When Na4BaBi2 (R-3m) is calculated with PBEsol (remark: doubtful: the gap is so narrow that the bands may be crossed or inverted), the calculated Eg (direct) is 0.178 eV.
We ran HSE12 on Pt2NiAl (P4/mmm) (remark: without LO-TO splitting) and found that its maximum zone-center phonon frequency (no LO-TO splitting) is 279 cm^-1.
When CrHfWN3 (P3m1) is calculated with optB88-vdW, the mean atomic volume is 10 Å³/atom.
When NaLi2AsBr6 (R-3) is calculated with PET-OMat-S (machine-learned potential), the elastic modulus C44 is 4.32 GPa, the ν_VRH is 0.269, the aggregate compressional wave velocity VP is 2.567 km s⁻¹, the transverse sound velocity vt of the polycrystalline aggregate is 1.444 km s⁻¹ and the Debye characteristic temperature from elastic data is 157.1 K.
When Ru3Pt2Ni (P4/mmm) (+0.75% biaxial strain in the (100) plane) is calculated with PBEsol (remark: without LO-TO splitting), the maximum zone-center phonon frequency (no LO-TO splitting) is 244 cm^-1.
We ran WC on titanium arsenide (P4/nmm) and found that its density of electronic states g(E) within roughly 0.2 eV on either side of the Fermi level is 0.692 states/eV per atom and its Fermi velocity averaged over the Fermi surface is 3.759 10⁵ m/s.
We ran HSE06 on Ga3AlAs2Bi2 (P3m1) (in the Ga3AlAs2Sb2 lattice) and found that its calculated band gap is 0.0 eV.
We ran PBEsol0 on HfTi4S10 (C2/m) (-0.8% biaxial strain in the (001) plane) and found that its calculated Eg (direct) is 1.465 eV.
When YMgAl4 (F-43m) is calculated with PBEsol, the compression modulus is 74 GPa.
When Sr2TaNbF14 (Pm) ((001) plane strained biaxially by +0.75%) is calculated with r2SCAN, the E_strain is 0.454 meV/atom and the average in-plane normal stress (+ tensile, − compressive) is 0.743 GPa.
When ZrTiCSe (R3m) is calculated with r2SCAN, the formation enthalpy is -1.3 eV per atom.
When SrCu2Cd (R-3m) is calculated with r2SCAN (remark: doubtful), the ρλ along the c-axis is 24.72 10⁻¹⁶ Ω m².